| formula | symmetry | theory | result |
|---|---|---|---|
| LaYAu₂Ga₂ | P3̄m1 | DFT-r2SCAN | elastic tensor component C11 187 GPa; elastic tensor component C12 72.2 GPa; elastic tensor component C13 53.4 GPa; elastic tensor component C33 113 GPa; elastic tensor component C44 37.7 GPa; elastic tensor component C14 5.8 GPa |
| Sr₆IrN | C2/m | r2SCAN+rVV10 | elastic tensor component C11 51.1 GPa; elastic tensor component C12 11.0 GPa; elastic tensor component C13 21.6 GPa; elastic tensor component C22 27.7 GPa; elastic tensor component C23 6.7 GPa; elastic tensor component C33 45.1 GPa |
| LaMg₄Al₂ | Cmmm | DFT-r2SCAN | elastic tensor component C11 75.8 GPa; elastic tensor component C12 35.9 GPa; elastic tensor component C13 36.6 GPa; elastic tensor component C22 72.0 GPa; elastic tensor component C23 37.2 GPa; elastic tensor component C33 75.0 GPa |
| Pd7In | Fm-3m | DFT-r2SCAN | elastic tensor component C11 206 GPa; elastic tensor component C12 158 GPa; elastic tensor component C44 68.9 GPa |
| CuPdAsSe₂ | Cmc2₁ | DFT-r2SCAN | elastic tensor component C11 129 GPa; elastic tensor component C12 84.5 GPa; elastic tensor component C13 55.9 GPa; elastic tensor component C22 134 GPa; elastic tensor component C23 58.7 GPa; elastic tensor component C33 169 GPa |
| Mn₃Rh₂Se₈ | C2/m | DFT-r2SCAN | elastic tensor component C44 14.9 GPa; elastic tensor component C55 14.9 GPa; elastic tensor component C66 41.1 GPa; elastic tensor component C15 0.3 GPa; elastic tensor component C25 5.2 GPa; elastic tensor component C35 1.7 GPa |
| PdC₄N₂H₆Br₂ | P2₁/c | r2SCAN+rVV10 | elastic tensor component C11 15.2 GPa; elastic tensor component C12 10.5 GPa; elastic tensor component C13 12.2 GPa; elastic tensor component C22 16.8 GPa; elastic tensor component C23 6.4 GPa; elastic tensor component C33 16.1 GPa |
| ScPd₄Sn | C2/m | DFT-r2SCAN | elastic tensor component C46 -3.6 GPa |
| CaAl₂B₂₈ | P1 | DFT-r2SCAN | elastic tensor component C45 10.1 GPa; elastic tensor component C46 -2.0 GPa; elastic tensor component C56 -11.2 GPa |
| orthorhombic silicon disulfide | - | r2SCAN+rVV10 | elastic tensor component C44 6.1 GPa; elastic tensor component C55 1.1 GPa; elastic tensor component C66 11.0 GPa |
| Yb2(C2O4)(HPO3)2·4H2O | P-1 | DFT-r2SCAN | elastic tensor component C24 6.9 GPa; elastic tensor component C25 2.8 GPa; elastic tensor component C26 -15.0 GPa; elastic tensor component C34 6.6 GPa; elastic tensor component C35 14.1 GPa; elastic tensor component C36 -2.3 GPa |
| CaMg2Cu | Cmcm | DFT-r2SCAN | elastic tensor component C11 55.7 GPa; elastic tensor component C12 31.9 GPa; elastic tensor component C13 37.5 GPa; elastic tensor component C22 56.4 GPa; elastic tensor component C23 24.5 GPa; elastic tensor component C33 67.5 GPa |